Simulation summary

r2SCAN on r2SCAN+rVV10 geometries predicts that a surface Ru atom (bonded to 9 Ru, and to C and Mo of the adsorbate; level with the adsorbate-free surface's top heavy atom) beside intact adsorbed Mo(C6H6)2 on bare Ru(0001) (coverage 0.99 per nm²) (remark: partly dissociated, with a bond stretched by over 18%; at best metastable, as a reacted form is lower) has a Bader atomic charge q(Ru) in the electronic ground state of 0.01 e and a Bader charge on Ru in the core-hole state, including the charge of the hole of -0.26 e. r2SCAN molecular dynamics predicts that one impact of a neutral 15 eV Ar atom on pristine (100) facet of MgO (along the surface normal, aimed 0.1 Å off the outermost atom (O), line of flight 0.09 Å from O at the top and 0.10 Å from Mg 2.1 Å down from the top, substrate at 0 K, depths positive below the host's highest atom, negative above) (remark: the total energy wasn't well conserved; one trajectory, not a mean) has a ΔE$_{pot}$ at 1.3 fs of -0.03 eV, a ΔE$_{pot}$ at 8.9 fs of 0.08 eV, a ΔE$_{pot}$ at 16.7 fs of 1.12 eV, a ΔE$_{pot}$ at 25.2 fs of 5.32 eV, a ΔE$_{pot}$ at 27.3 fs of 6.10 eV and a ΔE$_{pot}$ at 52.2 fs of 10.17 eV. ωB97X-D3(BJ) gives the reactant complex of the gas-phase addition Nb((CH3)3CN)(N(CH3)2)3 + BCl3 → Nb(BCl2NC(CH3)3)(N(CH3)2)3Cl (singlet) a B-Cl internuclear distance for the bond broken in going from reactants to products of 1.89 angstrom, a B-Cl Mayer bond order (bond broken by the reaction) of 0.95, a d(Nb–Cl) for the bond formed by the reaction of 2.78 angstrom, a bond order (Mayer) of the Nb–Cl bond formed on going from reactants to products of 0.40, a d(B–N) for the bond formed by the reaction of 3.90 angstrom and a bond order (Mayer) of the B–N bond formed on going from reactants to products of 0.00. HSE06 on r2SCAN geometries gives an O atom (bonded to 3 Ga and 1 Zn; 3.12 Å from the defect) at an O vacancy holding one H (charge +1; as H on metal; the missing O was bonded to 1 In, 2 Ga and 1 Zn; nearest metals Ga at 1.8 Å, Zn at 2.1 Å, Ga at 2.3 Å, In at 2.4 Å and Ga at 3.5 Å) in amorphous In-Ga-Zn oxide (In:Ga:Zn = 1:4:1) (remark: such values missed their lab check; a learned potential made the glass) a C_Q(¹⁷O) of 3.40 MHz. HSE06-D3//r2SCAN+rVV10 predicts that SiF$_{4}$ on anatase TiO$_{2}$(101) fluorinated to 5.2 nm⁻² terminal F plus 5.2 nm⁻² bridging F (adsorbed as the whole molecule, 0.86 per square nanometre) (remark: not checked against measurements) has an adsorption energy, defined as E(adsorbate/surface) − E(surface) − E(free adsorbate) of -0.29 eV. optB86b-vdW on r2SCAN geometries gives Ag migration by the vacancy mechanism in ScAl (Pm-3m) (on Al's site, paired with a vacancy of Al) (remark: not checked against measurements; the whole cell distorts, so it may depend on the cell's size; an upper bound; activation energies built on it missed their lab check) a migration barrier in all three dimensions of 2.45 eV and an energy of the highest solute–vacancy exchange transition state above the lowest-energy solute–vacancy pair of 2.18 eV. r2SCAN on HSE06 geometries predicts that a complex of germanium on the silicon site and germanium on the silicon site in β-Si$_{3}$N$_{4}$ (charge -1, spin 1/2, about C1 symmetry, nucleus: Ge with 4 N at 1.81 to 1.83 Å, part of the defect, 3.2 Å from the atom with the most spin) (remark: this charge is never the stable one) has a ⁷³Ge quadrupolar coupling constant of 19.4 MHz and a Voronoi atomic spin population ρ of 0.002 electrons. HISS + one-dimensional multiphonon theory with HSE06 coupling gives a complex of fluorine on the oxygen site and an indium monovacancy in cubic In$_{2}$O$_{3}$ (at the In site with 6 O neighbors (average distance 2.19 Å), spin moment 1 μB in the +1 charge state and 0 μB in the 0 charge state) (remark: one charge is never the lowest (negative U); the host also self-traps holes; such values missed their lab check badly, and real capture can be far faster) a σ$_{p}$ (direct multiphonon, 300 K, q = 0) of 3e-16 cm².